rock-salt GaN (Fm-3m); PBEsol; frequency of the highest optical mode at Γ in the computed cell: 566.7 cm⁻¹
Rh$_2$IrCu$_3$ (Amm2); SOGGA; cell volume per atom: 12.6 Å3/atom
BaSrBiSbO$_6$ (R3); LDA; E$_f$: -2.43 eV atom⁻¹
Na2TiSe3 (Imm2); optB88-vdW; cell volume per atom: 30.1 Å3/atom
Rh2ZnAl (Fm-3m), +2% uniaxial strain along [001]; HISS; cell volume per atom: 13.1 Å3/atom
Cu$_2$CdHfSe$_2$Te$_2$ (Fmm2), biaxially strained by +0.5% in the (001) plane; r2SCAN; first-shell Hf bond distance (max.): 2.740 Å; strain along the (001) plane normal: -0.677 %
NaSe (P-1); r2SCAN (remark: doubtful: two programs disagree under PBEsol); low-frequency dielectric constant: 7.7
K$_2$Cd$_2$SnTe$_4$ (C2/m); PBEsol; lowest zone-center optical phonon frequency (negative if imaginary): 33.67 cm⁻¹; average high-frequency dielectric constant: 8.573; static refractive index n(0) averaged over directions: 2.928
La$_4$Ti$_2$MgZnN$_2$ (I4/mmm); r2SCAN; lowest zone-center optical phonon frequency (negative if imaginary): 36.82 cm⁻¹
Sc$_2$HfIn (P4/mmm); LAK; DOS near E$_F$ (about ±0.4 eV): 0.898 states/eV per atom
SnZr$_3$CGe$_3$ (P3m1); HSE06; lowest zone-center optical phonon frequency (negative if imaginary): -77.52 cm⁻¹
TiNbSnC (P-3m1); SCAN+rVV10; E$_f$: -0.69 eV atom⁻¹
HgMg5S4Te2 (R3); r2SCAN; E$_f$: -1.19 eV atom⁻¹
Pd$_3$PtAg$_2$S$_6$ (P-3m1); B1WC; calculated band-gap energy: 1.21 eV
ordered CdSe$_{0.6}$Te$_{0.4}$ (Imm2), biaxially strained by +0.8% in the (010) plane; bond-order (force field); strain energy per atom: 0.889 meV per atom; mean in-plane normal stress in the tension-positive convention: 0.557 GPa
CaAu$_2$Ge$_2$ (I4/mmm); PBEsol; E$_f$: -0.48 eV atom⁻¹